| crystal | symmetry | case | theory | CBM effective mass [m₀] |
|---|---|---|---|---|
| Ba3La4O9 | R3, rhombohedral | carriers: electrons | HSE06 with spin-orbit coupling where it matters, over all directions | 0.59 |